First-principles data

## baddeleyite-type HfO₂, Br-on-O substitution (Br_O), 3-coordinate O site, mean O–Hf bond length 2.08 Å, spin-only moments 1 μB (charge +4) and 0 μB (charge +3)
DD-r2SCAN results
remark: it has rearranged away from the named sites; one charge is never the lowest (negative U); the host also self-traps holes; from an extrapolated curve; such barriers missed their lab check, and real ones can be far lower
activation barrier for capture of a hole at charge +3, Marcus model: 0.10 eV

## Si-I, substitutional Pt impurity (Pt_Si), N↑ − N↓ equivalent to 1 μB at q = +1 and 0 μB at q = 0
r2SCAN results
remark: the spin is unsure; other motions may carry the capture; the carrier changes its orbital on the way; such barriers missed their lab check, and real ones can be far lower
non-radiative electron-capture barrier by Marcus theory, starting from charge state +1: 0.37 eV